Computed values

hexagonal CuLuSi (No. 186) / HSE06 / density of electronic states g(E) within roughly 0.2 eV on either side of the Fermi level: 0.116 states/eV per atom / VRH shear modulus G: 67.50 GPa / modulus of elasticity (Hill average): 164.7 GPa / elastic stiffness coefficient c11: 219.9 GPa / elastic stiffness coefficient c12: 64.58 GPa / elastic stiffness coefficient c13: 67.05 GPa
L12 Ag3In, [001]–[110] shear strain: +1.12% / r2SCAN / density of electronic states g(E) within roughly 0.2 eV on either side of the Fermi level: 0.290 states/eV per atom / ⟨v_F⟩: 12.68 10⁵ m/s / strain energy per atom: -0.034 meV/atom / shear stress τ: 0.111 GPa
trigonal EuLaPt2Zn2 (No. 164) / PBEsol / density of electronic states g(E) within roughly 0.2 eV on either side of the Fermi level: 0.900 states/eV per atom / spin polarization P close to the Fermi level: 34.55 % / maximum site-projected spin moment: 6.701 Bohr magnetons
rhombohedral BGa3InSb5 (No. 160) / LDA / density of electronic states g(E) within roughly 0.2 eV on either side of the Fermi level: 0.057 states/eV per atom
InGaPSb (R3m) / HISS / density of electronic states g(E) within roughly 0.2 eV on either side of the Fermi level: 0.027 states/eV per atom
tetragonal IrRuW2 (No. 139) / r2SCAN / density of electronic states g(E) within roughly 0.2 eV on either side of the Fermi level: 0.723 states/eV per atom / ⟨v_F⟩: 6.161 10⁵ m/s / free-carrier plasma energy averaged over all directions: 7.808 eV / ω_p (basal plane): 8.332 eV / intraband plasma energy for polarisation parallel to the c axis: 6.637 eV / direction-averaged ρλ: 5.957 10⁻¹⁶ Ω m²
orthorhombic IrRh3 (No. 47) / HSE06 / density of electronic states g(E) within roughly 0.2 eV on either side of the Fermi level: 0.876 states/eV per atom / ⟨v_F⟩: 5.862 10⁵ m/s
tetragonal MgRhSc2 (No. 99), P = 6 GPa / revTPSS (remark: doubtful: the cell isn't fully relaxed) / density of electronic states g(E) within roughly 0.2 eV on either side of the Fermi level: 1.349 states/eV per atom / ⟨v_F⟩: 1.767 10⁵ m/s / maximum site-projected spin moment: 0.002 Bohr magnetons
cubic Laves phase Cr2Ta, (111) in-plane biaxial strain of +2.25%, no out-of-plane cell relaxation / r2SCAN / density of electronic states g(E) within roughly 0.2 eV on either side of the Fermi level: 0.884 states/eV per atom / mean in-plane stress σ_∥ (positive = tensile): 11.77 GPa
trigonal BiCsF6K (No. 156) / HSE06 / density of electronic states g(E) within roughly 0.2 eV on either side of the Fermi level: 0.503 states/eV per atom
Mn2Hg2STe3 (R3m) / PBEsol / density of electronic states g(E) within roughly 0.2 eV on either side of the Fermi level: 0.209 states/eV per atom / spin polarization P close to the Fermi level: -19.72 % / maximum site-projected spin moment: 4.183 Bohr magnetons
hexagonal GeKTl (No. 187) / r²SCAN+rVV10 / density of electronic states g(E) within roughly 0.2 eV on either side of the Fermi level: 0.101 states/eV per atom
rhombohedral Al3AsBi4In2 (No. 160), using the In2Al3AsSb4 cell parameters / LDA / density of electronic states g(E) within roughly 0.2 eV on either side of the Fermi level: 0.085 states/eV per atom
Z phase (CrNTa), (001) biaxial strain, ε = +1.5% / LDA / density of electronic states g(E) within roughly 0.2 eV on either side of the Fermi level: 0.386 states/eV per atom
Cu3Au-type Ir3V, P = 9 GPa / HSE12+SOC / density of electronic states g(E) within roughly 0.2 eV on either side of the Fermi level: 0.299 states/eV per atom / ⟨v_F⟩: 6.826 10⁵ m/s
trigonal C4HfMoSi2 (No. 156), (0001) biaxial strain, ε = -2% / PBEsol (remark: doubtful: the average over energy may be far from the value at the Fermi level itself, and can even change the other way) / density of electronic states g(E) within roughly 0.2 eV on either side of the Fermi level: 0.426 states/eV per atom